Simulation summary

Ba3MgZn2Cu6 (C2/m) | DFT-LDA | BaMgCu2–BaZnCu2 mixing energy (R-3m endmembers as reference): 6.773 meV atom⁻¹